Simulation summary

harmonic transition-state theory on r2SCAN+rVV10//rev-vdW-DF2 predicts that the surface reaction CHCCCH$_2$CHCO_ads → CHCH$_2$CCCH_ads + CO_ads over Rh(211) (remark: the same calculation in rev-vdW-DF2 missed its lab check on barriers; the slab's lower magnetic state isn't used) has a log10 of the forward rate constant in s⁻¹ (200 °C) of 8.9, a log10 of the forward rate constant in s⁻¹ (300 °C) of 9.6, a log10 of the forward rate constant in s⁻¹ (400 °C) of 10.2 and a log10 of the backward rate constant in s⁻¹ (300 °C, per site at unit coverages) of 2.5.
optB88-vdW//rev-vdW-DF2 predicts that the reaction RuO(EtCp)* → RuO* + (EtCp)* on Ru(0001) (remark: the same calculation in rev-vdW-DF2 missed its lab check; DFT didn't follow the whole path) has an activation barrier from the adsorbed reactant of 1.25 eV.
r2SCAN + SOC + Boltzmann transport with a constant relaxation time predicts that hexagonal CaCuBi (P6$_3$/mmc) (r2SCAN-relaxed structure) (remark: the same calculation in r2SCAN missed its lab check on Hall coefficients for a constant mean free path; without dispersion, so weakly bound layers or chains may lie too far apart; its Fermi surface is small, so slight doping could change this greatly; it has a gap, or nearly one, in some functional, so may be no metal; the mean Hall coefficient's sign depends on the scattering that is assumed; so anisotropic that a polycrystal's value can lie far from the mean) has an ordinary weak-field Hall coefficient at 295 K (negative if electron-like) (field along a) of 199 ×10⁻¹⁰ m³/C, an ordinary weak-field Hall coefficient at 295 K (negative if electron-like) (field along c) of 259 ×10⁻¹⁰ m³/C and an ordinary weak-field Hall coefficient at 295 K (negative if electron-like) (averaged over directions) of 219 ×10⁻¹⁰ m³/C.
ωB97M-V gives the gas-phase reaction Ir(acac)(cod) + H2 → IrH(cod) + Hacac (acac: acetylacetonato, cod: 1,5-cyclooctadiene) (remark: not checked against measurements; the saddle lies below the separated products; oxidative addition wasn't searched) an activation enthalpy at 298 K (one step, from separated reactants) of 116.8 kJ/mol, a Gibbs energy of activation at 298 K and 1 bar (one step, from separated reactants) of 145 kJ/mol, a Gibbs energy of activation at 500 K and 1 bar (one step, from separated reactants) of 166 kJ/mol, a Gibbs energy of activation at 700 K and 1 bar (one step, from separated reactants) of 189 kJ/mol and an activation entropy at 298 K and 1 bar (one step, from separated reactants) of -94 J/(mol K).
RPBE on r2SCAN geometries gives iridium in place of an palladium atom in amorphous Pd$_{80}$Si$_{20}$ (avg. over sites) (remark: not checked against measurements; a learned potential made the glass; other atoms move most in some hops; some hops don't start from their lowest state; sites were chosen for an easy hop of the host's atom) a barrier to hop into a neighbouring Pd vacancy of 0.31 eV.
RPBE on rescaled r2SCAN geometries gives the Cl-O pair (Cl on Cu's site and interstitial O) in Cu (Fm-3m) (108-site supercell) (remark: not checked against measurements) a binding energy (of the most stable configuration found, positive if they attract) of 0.444 eV.
ωB97M-V//ωB97X-D3(BJ) gives an intermediate of the gas-phase protolysis TaBr5 + N2H4 → Ta(NH2NH)Br4 + HBr (singlet, whose only reacting bonds are the old H-N and the new Ta-N) (remark: not checked against measurements) an enthalpy at 298 K relative to the separated reactants of -46.2 kJ/mol.
optB86b-vdW on r2SCAN geometries predicts that dissolved Mo in TiB2 (P6/mmm) (rich limits set by the pure elements or spontaneous vacancies, ignoring other compounds) (remark: the same calculation in r2SCAN missed its lab check; may not be converged with the cell's size; this route is in doubt) has an equilibrium activation energy of diffusion by Ti vacancies, from its most stable site (Ti-rich) of 11.95 eV and an equilibrium activation energy of diffusion by Ti vacancies, from its most stable site (B-rich) of 8.66 eV.